Computed values

monoclinic hafnium oxide, S_O–Ba_Hf center, net charge 0, at the O lattice position having 3 Hf atoms 2.04 to 2.14 Å away
functional: DFT (r2SCAN)
remark: such values missed their lab check
initial-state O 1s core-level binding energy shift relative to the pristine crystal for an atom 2.5 Å from the defect center: -0.27 eV
initial-state O 1s core-level binding energy shift relative to the pristine crystal for an atom 2.6 Å from the defect center: -0.58 eV
mean initial-state O 1s binding energy shift of 2 atoms at 2.8 Å from the defect centre, relative to the pristine crystal: -0.53 eV
initial-state O 1s core-level binding energy shift relative to the pristine crystal for an atom 2.9 Å from the defect center: 2.37 eV
initial-state O 1s core-level binding energy shift relative to the pristine crystal for an atom 3.1 Å from the defect center: 0.21 eV
initial-state O 1s core-level binding-energy shift relative to the perfect crystal (single atom 3.2 Å from the defect center, lower value of the 2 inequivalent sites at that distance): 0.05 eV

quartz (silica) (P3₂21), Cuᵢ–Ga_Si center, net charge 0 e
functional: DFT (r2SCAN)
remark: such values missed their lab check
initial-state O 1s core-level binding energy shift relative to the pristine crystal for an atom 3.4 Å from the defect center: 0.60 eV
initial-state Si 2p core-level binding energy shift relative to the pristine crystal for an atom 3.5 Å from the defect center: -0.50 eV
initial-state O 1s core-level binding energy shift relative to the pristine crystal for an atom 3.6 Å from the defect center: 0.01 eV
initial-state O 1s core-level binding energy shift relative to the pristine crystal for an atom 3.7 Å from the defect center: 0.27 eV
initial-state Si 2p core-level binding energy shift relative to the pristine crystal for an atom 3.8 Å from the defect center: -0.50 eV
initial-state Si 2p core-level binding energy shift relative to the pristine crystal for an atom 4.0 Å from the defect center: 0.45 eV

ZrSiO4 (I41/amd), vacancy of O next to interstitial H, charge -1
functional: DFT (r2SCAN)
remark: such values missed their lab check
initial-state O 1s core-level binding energy shift relative to the pristine crystal for an atom 3.0 Å from the defect center: -0.21 eV
initial-state O 1s core-level binding energy shift relative to the pristine crystal for an atom 3.1 Å from the defect center: -0.32 eV
initial-state O 1s core-level binding-energy shift relative to the perfect crystal (single atom 3.3 Å from the defect center, lower value of the 2 inequivalent sites at that distance): -0.52 eV
O 1s BE(defective) − BE(pristine), initial state only, 2-atom mean for the higher-valued of 2 kinds of site at 3.3 Å from the defect centre: -0.35 eV
initial-state O 1s core-level binding energy shift relative to the pristine crystal for an atom 3.9 Å from the defect center: -0.59 eV
initial-state O 1s core-level binding energy shift relative to the pristine crystal for an atom 4.1 Å from the defect center: -0.67 eV

rhombohedral lanthanum aluminate, N_O–Hf_Al center, net charge +2 e
functional: DFT (r2SCAN)
remark: such values missed their lab check
initial-state O 1s core-level binding energy shift relative to the pristine crystal for an atom 3.4 Å from the defect center: 0.45 eV
initial-state O 1s core-level binding energy shift relative to the pristine crystal for an atom 3.5 Å from the defect center: 0.15 eV
initial-state O 1s core-level binding energy shift relative to the pristine crystal for an atom 3.6 Å from the defect center: 0.14 eV
initial-state O 1s core-level binding energy shift relative to the pristine crystal for an atom 4.6 Å from the defect center: 0.46 eV
initial-state O 1s core-level binding energy shift relative to the pristine crystal for an atom 5.6 Å from the defect center: 0.45 eV

monoclinic gallium oxide, Oᵢ–In_Ga center, defect charge -2, 3-fold O site (O–Ga 1.84–1.94 Å) and 6-fold Ga site (Ga–O 1.94–2.07 Å)
functional: DFT (r2SCAN)
remark: such values missed their lab check
initial-state O 1s core-level binding energy shift relative to the pristine crystal for an atom 3.3 Å from the defect center: -0.93 eV
initial-state O 1s core-level binding energy shift relative to the pristine crystal for an atom 3.4 Å from the defect center: -1.25 eV
initial-state O 1s core-level binding energy shift relative to the pristine crystal for an atom 3.5 Å from the defect center: -0.60 eV
initial-state O 1s core-level binding energy shift relative to the pristine crystal for an atom 3.6 Å from the defect center: -0.71 eV
initial-state O 1s core-level binding energy shift relative to the pristine crystal for an atom 3.7 Å from the defect center: -1.14 eV

HfSiO4 (I41/amd), Si on Hf's site next to Ti on Hf's site, charge 0
functional: DFT (r2SCAN)
remark: such values missed their lab check
initial-state O 1s core-level binding-energy shift relative to the perfect crystal (single atom 3.2 Å from the defect center, lower value of the 2 inequivalent sites at that distance): -0.79 eV
initial-state ΔEB(O 1s) w.r.t. perfect crystal (one atom at r = 3.2 Å from defect center, higher-valued of 2 site types at this r): 0.51 eV
initial-state O 1s core-level binding energy shift relative to the pristine crystal for an atom 3.3 Å from the defect center: 0.95 eV
initial-state O 1s core-level binding energy shift relative to the pristine crystal for an atom 3.5 Å from the defect center: 0.71 eV
initial-state O 1s core-level binding energy shift relative to the pristine crystal for an atom 3.6 Å from the defect center: 0.04 eV
initial-state O 1s core-level binding energy shift relative to the pristine crystal for an atom 3.7 Å from the defect center: 0.02 eV

hexagonal lanthanum oxide (P-3m1), Hᵢ–Si_La center, net charge -2 e
functional: DFT (r2SCAN)
remark: such values missed their lab check
initial-state O 1s core-level binding energy shift relative to the pristine crystal for an atom 3.5 Å from the defect center: -0.50 eV
initial-state O 1s core-level binding energy shift relative to the pristine crystal for an atom 3.7 Å from the defect center: -0.48 eV
initial-state O 1s core-level binding energy shift relative to the pristine crystal for an atom 3.8 Å from the defect center: -0.11 eV
initial-state O 1s core-level binding energy shift relative to the pristine crystal for an atom 4.1 Å from the defect center: -0.13 eV
initial-state O 1s core-level binding energy shift relative to the pristine crystal for an atom 4.3 Å from the defect center: -0.52 eV
initial-state O 1s core-level binding energy shift relative to the pristine crystal for an atom 4.9 Å from the defect center: -0.13 eV

monoclinic ZrO2 (P21/c), La on Zr's site next to Si on Zr's site, charge -1
functional: DFT (r2SCAN)
remark: such values missed their lab check
initial-state O 1s core-level binding-energy shift relative to the perfect crystal (single atom 3.1 Å from the defect center, lower value of the 2 inequivalent sites at that distance): -0.59 eV
initial-state ΔEB(O 1s) w.r.t. perfect crystal (one atom at r = 3.1 Å from defect center, higher-valued of 2 site types at this r): -0.40 eV
initial-state O 1s core-level binding-energy shift relative to the perfect crystal (single atom 3.6 Å from the defect center, lower value of the 2 inequivalent sites at that distance): -0.27 eV
initial-state ΔEB(O 1s) w.r.t. perfect crystal (one atom at r = 3.6 Å from defect center, higher-valued of 2 site types at this r): 0.11 eV
initial-state O 1s core-level binding energy shift relative to the pristine crystal for an atom 3.8 Å from the defect center: -0.99 eV
initial-state O 1s core-level binding energy shift relative to the pristine crystal for an atom 3.9 Å from the defect center: -0.39 eV